SnK₂As₂ (#72) / r2SCAN / clamped-ion permittivity ε∞ computed with the r2SCAN functional: 6.06
Al₃CuNi₂Zr₃ (#189) / r2SCAN / density: 6.14 g/cm3 / cohesive energy Ec: 5.15 eV per atom / Fermi-level density of states: 0.462 per eV per atom
Cr₂Li₃O₅ (#2) / r2SCAN+U / heat of formation: -2.3 eV per atom
ZrLaGe₃ (#194) / r2SCAN / density: 6.67 g/cm3 / formation energy with respect to competing phases: 2 meV per atom / cohesive energy Ec: 5.06 eV per atom / Fermi-level density of states: 0.25 per eV per atom